Computed values

r2SCAN ΔSCF on r2SCAN+rVV10 geometries run on TiO2(101) (anatase, clean surface), S atom (bonded to H and C, and to Ti of the surface) of intact adsorbed MeSH, coverage 0.86 × 10¹⁴ cm⁻² (remark: its lab check passed, but had no case like this) finished: core-level S 2p3/2 binding energy (from the vacuum level of the adsorbate-free surface, calibrated to one measured line) = 169.25 eV
HSE06-D3(BJ)//r2SCAN+rVV10 run on (2×1) Si(100) with Cl on every dimer atom, one each, etch step (*Si)2(*SiCl)SiCl + H(g) → (*Si)(*SiCl)SiHCl + *Si• (H• breaking the Si-Si back bond), 1.18 nm^2 surface supercell (remark: this method missed its lab check on barriers; semilocal DFT tends to lower or remove radicals' barriers; the saddle may be that of another motion) finished: activation barrier (from the adsorbed state) = 0.03 eV, transition-state energy (relative to the separated reactants) = 0.00 eV, reverse barrier = 0.82 eV, overall barrier (largest rise from any state to a later one) = 0.03 eV
r2SCAN molecular dynamics run on clean (100)-oriented platinum surface, recoil ejection of Pt from the surface, single trajectory, 7.418 eV recoil of the topmost Pt atom along the outward surface normal, 8 Pt–Pt bonds to the substrate, cell area 1.23 nm², T = 0 K finished: magnetic moment within the Pt's atomic spheres (at 214.26 fs) = 1.37 μB, magnetic moment within the Pt's atomic spheres (at 286.26 fs) = 1.50 μB
ωB97X-D3(BJ) run on vapor-phase conversion of Zn(CH3)2 and NH2 into Zn(CH2)(CH3) and NH3 by an abstraction mechanism finished: reaction entropy at 298 K and 1 bar = 5.4 J/(mol K), zero-point contribution to the reaction enthalpy = 5.5 kJ/mol
LAK on r2SCAN geometries run on amorphous oxide of Ga and Zn in the atomic ratio 2:1, O atom (bonded to 1 Ga and 2 Zn; 3.21 Å from the defect) at interstitial H (charge -1; as a hydroxyl; nearest metals Ga at 2.5 Å, Zn at 2.5 Å, Ga at 2.5 Å, Ga at 2.7 Å and Ga at 2.8 Å) (remark: such values missed their lab check; a learned potential made the glass; metals trap two of the electrons) finished: quadrupole coupling C_Q of ¹⁷O = 4.98 MHz
DD-r2SCAN run on GaAs, H_i-N_As complex, total spin moment of 0 μB in the +1 charge state and 1 μB in the 0 charge state (remark: from an extrapolated curve; such barriers missed their lab check, and real ones can be far lower) finished: classical capture barrier from the configuration-coordinate curves (electron capture at charge +1) = 0.00 eV, classical capture barrier from the configuration-coordinate curves (hole capture at charge 0) = 0.21 eV
DFT-r2SCAN run on low-density a-InGaZnO4 (ρ = 5.53 g/cm³), Zn atom (bonded to 4 O; 3.32 Å from the defect) at an O vacancy with one H 2.7 Å away (charge -1; as H on metal; the missing O was bonded to 1 Ga and 2 Zn; the metals nearest to the vacant site are Ga at 1.4 Å, Zn at 1.8 Å, Ga at 2.9 Å, Zn at 3.4 Å and Ga at 3.7 Å) (remark: not checked against measurements; a learned potential made the glass; metals trap two of the electrons, and in HSE06 such forms are almost never as stable as charge +1; without the cell's charged background, about 0.2 eV higher per unit of positive charge; with the core hole its sign may differ) finished: initial-state Zn 1s binding-energy shift (relative to its element's mean in the defect-free film) = 0.10 eV, initial-state Zn 1s binding-energy shift (relative to the same atom without the defect) = -0.03 eV
DFT-HSE06 run on HfO2 in Pca21, Ta on Hf's site, charge -2, spin 1/2, about C1 symmetry, nucleus: O with 2 Hf at 2.03 to 2.10 Å and 1 Ta at 2.08 Å, 2.08 Å from the atom with the most spin (remark: this charge is never the stable one; the electron may be partly the host's own) finished: principal ¹⁷O hyperfine value (smallest in size) = 2.98 MHz, principal ¹⁷O hyperfine value (middle in size) = 3.78 MHz, principal ¹⁷O hyperfine value (largest in size) = -10.9 MHz, core-polarization part of the isotropic ¹⁷O hyperfine coupling = 2.42 MHz
DFT-HSE06 run on luzonite-type Ga3AlAs4, point defect Pb_Ga, alloy with ordered site occupancies (remark: spin-orbit coupling matters here, and is left out; this method missed its lab check) finished: transition level above valence band (+1/0) = 1.35 eV, transition level below conduction band (+1/0) = 0.32 eV
r2SCAN+rVV10 run on α-cristobalite SiO2(101) with 4.9 single silanols per nm², band of the antisymmetric C-H stretch of CH3 bonded to N (the higher in wavenumber of 2 such; 6 modes per cell) at the reacting site after the step La-O-H* + Hf(NMe2)4 → La-O-Hf(NMe2)3* + HNMe2 (earlier: LaCp3 binds at O-H and loses Cp as CpH, then H2O replaces the grafted group's Cp with OH, releasing CpH (twice)), 1.6 nm² cell (remark: such values missed their lab check in r2SCAN+rVV10; other bonds also changed, which the equation doesn't show; the product may have lower forms) finished: harmonic wavenumber (intensity-weighted mean) = 3034 cm-1, anharmonic wavenumber (Morse estimate) = 2902 cm-1, harmonic wavenumber with D in place of H = 2246 cm-1
DFT-HSE06 run on cubic C in Fd-3m, cubic, V_C-O_C complex, total spin moment of 0 μB in the +2 charge state and 1 μB in the +1 charge state (remark: may be a broken-symmetry spin state; such barriers missed their lab check, and real ones can be far lower) finished: classical capture barrier from the configuration-coordinate curves (hole capture at charge +1) = 0.09 eV, Marcus capture barrier (hole capture at charge +1) = 0.08 eV
ωB97X-D3(BJ) run on gas-phase formation of BCl(CH2CH3)2 and Zn(C2H5)Cl from BCl2CH2CH3 and Zn(C2H5)2 via ligand exchange finished: activation entropy at 298 K and 1 bar (from separated reactants, singlet path) = -195.4 J/(mol K), zero-point contribution to the activation enthalpy (from separated reactants, singlet path) = 3.7 kJ/mol